Calculated properties

| Formula | System | Theory | Remark | Result |
|---|---|---|---|---|
| atomic Br adsorbed on bare W(110) | coverage 0.88 per nm² | r2SCAN+rVV10 | this method missed its lab check | binding energy to the surface (negative if bound) -4.10 eV; binding energy relative to ½ Br2 (negative = more stable than ½ Br2) -2.94 eV |
| GaEt3 adsorbed on β-Si3N4(0001) with 6.0 OH and 6.0 NH per nm² | coverage 0.67 × 10¹⁴ cm⁻², molecular state | RPBE-D3//r2SCAN+rVV10 | not checked against measurements; the surface is metastable, as it has a lower form | binding energy to the surface (negative if bound) -0.72 eV |
| SiH2(NMe2)2 adsorbed on bare Ir(111) | coverage 0.98 × 10¹⁴ cm⁻², molecular state | rev-vdW-DF2 | the same calculation in r2SCAN+rVV10 missed its lab check; at best metastable, as a reacted form is lower in r2SCAN+rVV10 | binding energy to the surface (negative if bound) -1.04 eV |
| SiI4 on Si-terminated NbSi2(10-12) | - | RPBE//rev-vdW-DF2 | the same calculation in rev-vdW-DF2 missed its lab check; some starts fell apart, so it may be short-lived | ΔE_ads (negative for stable adsorption) 0.30 eV; formation energy (gas-phase references: HI, SiH4, H2) -2.02 eV |
| AlCl3 adsorbed on bare α-Al2O3(0001) | coverage 0.73 per nm², intact | RPA@PBEsol//r2SCAN+rVV10 | not checked against measurements; counts from the monomer, though the vapour can be largely dimers | binding energy to the surface (negative if bound) -5.31 eV |
| O(ads) on amorphous HfO2, OH coverage 6.7 groups/nm² | coverage of 0.84 × 10¹⁴ cm⁻² | RPBE-D3//r2SCAN+rVV10 | not checked against measurements; one small patch, and a learned potential made the glass; a bond of the surface opens | binding energy to the surface (negative if bound) -2.43 eV; binding energy relative to ½ O2 (negative = more stable than ½ O2) 0.47 eV |
| HfCl4 adsorbed on the hydroxylated (010) surface of β-Ga2O3 bearing 5.8 terminal OH/nm² and 5.8 bridging OH/nm² | coverage 0.73 × 10¹⁴ cm⁻², molecular state | ωB97M-V//r2SCAN+rVV10 | not checked against measurements | binding energy to the surface (negative if bound) -2.63 eV |
| 1,2,4-triazole adsorbed on bare RuO2(110) | coverage 0.85 × 10¹⁴ cm⁻², molecular state | vdW-DF2 | the same calculation in r2SCAN+rVV10 missed its lab check | binding energy to the surface (negative if bound) -1.83 eV |
| N2H4 on AlN(0001) with 75% of top Al sites capped by NH2 and 25% by NH3 | coverage 1.00 × 10¹⁴ cm⁻², molecular state | ωB97M-V//r2SCAN+rVV10 | not checked against measurements; the slab has an unscreened polarization field | binding energy to the surface (negative if bound) -0.37 eV |
| cyclo[CH2CH2CH2CHCH](ads) on Cu(111) | - | r2SCAN+rVV10//rev-vdW-DF2 | the same calculation in rev-vdW-DF2 missed its lab check | ΔE_ads (negative for stable adsorption) -0.83 eV; energy of formation from CH4(g) and H2(g) 4.59 eV |
| Rh(acac)(CO)2 adsorbed on Rh(111) precovered with 6.4 CH3 per nm² | 1.57 nm² cell, acac: acetylacetonate | optB88-vdW//rev-vdW-DF2 | the same calculation in rev-vdW-DF2 missed its lab check on clean surfaces | ΔE_ads (negative for stable adsorption) -2.80 eV; ΔE_ads relative to the clean surface (positive = weaker adsorption) 0.47 eV |
| SiF4* on tetragonal MoSi2(110) (Mo/Si termination) | - | optB88-vdW//rev-vdW-DF2 | the same calculation in rev-vdW-DF2 missed its lab check | ΔE_ads (negative for stable adsorption) -0.35 eV; formation energy (gas-phase references: HF, SiH4, H2) -5.71 eV |
| atomic F adsorbed on Mo(110) precovered with 3.6 F per nm² | 1.12 nm² cell | optB88-vdW//rev-vdW-DF2 | the same calculation in rev-vdW-DF2 missed its lab check on clean surfaces | ΔE_ads (negative for stable adsorption) -5.28 eV; ΔE_ads relative to the clean surface (positive = weaker adsorption) -0.10 eV |
| RuCp2 adsorbed on diamond(100)-(2×1), with one H on each dimer atom | coverage 0.99 × 10¹⁴ cm⁻², molecular state | HSE06-D3//r2SCAN+rVV10 | not checked against measurements | binding energy to the surface (negative if bound) -0.50 eV |
| tBuCOOH adsorbed on amorphous SiO2 with 4.1 F per nm² | coverage 0.69 × 10¹⁴ cm⁻², molecular state | RPBE-D3//r2SCAN+rVV10 | not checked against measurements; one small patch, and a learned potential made the glass; the surface is metastable, as it has a lower form | binding energy to the surface (negative if bound) -0.51 eV |
| Si3H8 adsorbed on Si-terminated C54-TiSi2(111) | - | optB88-vdW//rev-vdW-DF2 | the same calculation in rev-vdW-DF2 missed its lab check; some starts fell apart, so it may be short-lived | ΔE_ads (negative for stable adsorption) -0.70 eV; energy of formation from SiH4(g) and H2(g) -0.51 eV |
| SiMe4 adsorbed on Si(111), with one CH3 on each top Si atom | coverage 0.87 × 10¹⁴ cm⁻², molecular state | rev-vdW-DF2//r2SCAN+rVV10 | not checked against measurements | binding energy to the surface (negative if bound) -0.27 eV |
| CoO(ads) on Co(0001) | - | optB88-vdW//rev-vdW-DF2 | the same calculation in rev-vdW-DF2 missed its lab check | ΔE_ads (negative for stable adsorption) -4.50 eV; E_f [reference phases: Co(s), H2O(g), H2(g)] 0.84 eV |
| atomic H adsorbed on amorphous Ta2O5 with 4.7 OH per nm² | coverage 0.79 per nm² | r2SCAN+rVV10 | not checked against measurements; one small patch, and a learned potential made the glass; the surface is metastable, as it has a lower form | binding energy to the surface (negative if bound) -1.64 eV; binding energy relative to ½ H2 (negative = more stable than ½ H2) 0.69 eV |
| SiI2 on Si-terminated CoSi2(111) | - | rev-vdW-DF2 | this method missed its lab check | ΔE_ads (negative for stable adsorption) -2.46 eV; formation energy (gas-phase references: HI, SiH4, H2) -2.54 eV |
| bare InP(110) with adsorbed AlMe2Cl | coverage 0.68 × 10¹⁴ cm⁻², molecular state | rev-vdW-DF2//r2SCAN+rVV10 | the same calculation in r2SCAN+rVV10 missed its lab check; counts from the monomer, though the vapour can be largely dimers | binding energy to the surface (negative if bound) -1.61 eV |
| SiH3(NiPr2) adsorbed on germanium (100)-(2×1) terminated with one H per dimer atom | coverage 0.78 × 10¹⁴ cm⁻², molecular state | r2SCAN+rVV10 | not checked against measurements | binding energy to the surface (negative if bound) -0.48 eV |
| H2O adsorbed on bare GaSb(110) | coverage 0.63 per nm², intact | RPBE-D3//r2SCAN+rVV10 | the same calculation in r2SCAN+rVV10 missed its lab check | binding energy to the surface (negative if bound) -0.59 eV |
| atomic N adsorbed on fluorinated monoclinic ZrO2(-111), with 18.0 F per nm² | coverage 0.75 per nm² | RPBE-D3//r2SCAN+rVV10 | not checked against measurements; distant slab atoms move, so it may depend on the cell's size; the surface is metastable, as it has a lower form; a bond of the surface opens | binding energy to the surface (negative if bound) -1.15 eV; binding energy relative to ½ N2 (negative = more stable than ½ N2) 3.91 eV |
| ZnMe2 adsorbed on bare NiSi(010), in the setting Pnma, whose b is the shortest axis | coverage 0.89 × 10¹⁴ cm⁻², molecular state | vdW-DF2 | not checked against measurements; the thin slab distorts; the surface is metastable, as it has a lower form; at best metastable, as a reacted form is lower in r2SCAN+rVV10 | binding energy to the surface (negative if bound) -0.35 eV |
| (CH3)2NNH2 adsorbed on Ru(0001) precovered with 1.9 (EtCp) per nm² | 1.59 nm² cell | RPBE//rev-vdW-DF2 | the same calculation in rev-vdW-DF2 missed its lab check on clean surfaces | ΔE_ads (negative for stable adsorption) 0.32 eV |
| GaN(0001) with three F for every four top Ga atoms and adsorbed SiH4 | coverage 0.95 × 10¹⁴ cm⁻², molecular state | HSE06-D3//r2SCAN+rVV10 | not checked against measurements; the slab has an unscreened polarization field; at best metastable, as a reacted form is lower in r2SCAN+rVV10; a bond of the surface opens | binding energy to the surface (negative if bound) -0.80 eV |
| SiMe4 adsorbed on Si0.5Ge0.5(100)-(2×1), with one Cl on each dimer atom | coverage 0.82 per nm², intact | RPBE-D3//r2SCAN+rVV10 | not checked against measurements; one random arrangement of the alloy | binding energy to the surface (negative if bound) -0.29 eV |
| atomic Br adsorbed on Si-terminated TaSi2(10-12) | - | optB88-vdW//rev-vdW-DF2 | the same calculation in rev-vdW-DF2 missed its lab check | ΔE_ads (negative for stable adsorption) -3.12 eV; energy of formation from HBr(g) and H2(g) -1.49 eV |
| HF on Al/Co-terminated CoAl(110) | - | r2SCAN+rVV10//rev-vdW-DF2 | the same calculation in rev-vdW-DF2 missed its lab check; the slab's lower magnetic state isn't used | ΔE_ads (negative for stable adsorption) -0.25 eV |
| SiCl4 adsorbed on a bare MgO(100) slab | coverage 0.71 × 10¹⁴ cm⁻², molecular state | RPA+rSE@PBEsol//r2SCAN+rVV10 | not checked against measurements; a bond of the surface opens | binding energy to the surface (negative if bound) -1.40 eV |
| hydroxylated rutile SnO2(110) with 4.7 terminal OH and 4.7 bridging OH per nm², with Cl2 adsorbed | coverage 0.78 × 10¹⁴ cm⁻², molecular state | RPBE-D3//r2SCAN+rVV10 | not checked against measurements; depends on the slab's thickness | binding energy to the surface (negative if bound) -0.33 eV |